With PBEsol, we obtain for a lone F ad-atom on Pd(100) a distance to the nearest Pd atom (at the easiest hop's saddle) of 2.13 Å, a height above the clean surface's outermost atom (at the easiest hop's saddle) of 1.37 Å, a Bader charge (at the easiest hop's saddle) of -0.62 e and a magnitude of its Hirshfeld spin moment (at the easiest hop's saddle) of 0.00 μB.